K2Nb2O5 (P4/mmm); r2SCAN; formation energy: -2.43 eV atom⁻¹
Fe8NiPd3 (P4/mmm), (111) surface; r2SCAN; E_vac − EF: 4.23 eV
Ba3Sr2Ge2N6 (C2/c); r2SCAN with the gap of HSE06, with independent particles; 193 nm k value of the film: 1.19; film RI at 193 nm: 2.22
Li7I6Br (R3), temperature: 300; Boltzmann equation in the hybrid HSE06; mode-averaged phonon linewidth normalized by frequency at 300 K with the HSE06 hybrid functional: 5.2 %
YAsO3 (P2_1/c); r2SCAN+rVV10; shear modulus: 32 GPa; E: 78 GPa
SiO(SO3) (Pna21); r2SCAN+rVV10; mass density: 2.50 g/cm^3; energy relative to competing phases: 96 meV/atom; cohesive energy: 5.15 eV atom⁻¹
Pr2IBrCl4 (Pm); HSE06 (remark: 4f levels left out); theoretical energy band gap: 4.46 eV
PbRe4O12 (Im-3m); r2SCAN; shear modulus: 123 GPa; E: 318 GPa
La2Al2TeSe5 (Amm2); r2SCAN; ε∞: 9.35
Sr2MgBi2 (Cmc2_1), (021) surface; r2SCAN+rVV10 (remark: may be polar); surface energy: 0.71 J m-2
Co3RuB5 (P-1); r2SCAN; formation energy: -0.14 eV atom⁻¹
Ba4HfTi3O12 (R3m); r2SCAN, for one domain at 0 K; abs(d33): 7.3 pC/N
CsZn2GeP3 (Ama2), temperature: 300; Boltzmann equation in PET-MAD, on a structure that the potential relaxed and DFT didn't; off-diagonal fraction κOD/κL at 300 K (phonon Boltzmann transport, MLFF): 1.93 %; 4ph share of the total scattering rate of heat-carrying phonons at 300 K (phonon BTE with an ML potential): 10.5 %; mean free path above which phonons carry half of the heat at 300 K (Boltzmann transport, machine-learned potential): 153.4 nm; a-axis lattice thermal conductivity at 300 K (BTE, machine-learned potential): 6.83 W m-1 K-1; lattice thermal conductivity along the b axis at 300 K from the Boltzmann transport equation with a machine-learning potential: 7.70 W m-1 K-1; lattice thermal conductivity along the c axis at 300 K (BTE, MLIP): 7.95 W m-1 K-1
hexagonal close-packed Re; r2SCAN; net magnetic moment μ: 0.00 μ_B/atom
spinel MnRh2O4, wavelength: 193; HSE06; refractive index n at 193 nm from the HSE06 band structure: 2.48; optical birefringence at a wavelength of 193 nm based on the HSE06 electronic structure: 0.000
Ca2MoO5 (C2); HSE06; theoretical minimum direct band gap: 4.57 eV; theoretical Eg^SOC: 4.51 eV; mass density: 3.52 g/cm^3; energy relative to competing phases: 56 meV/atom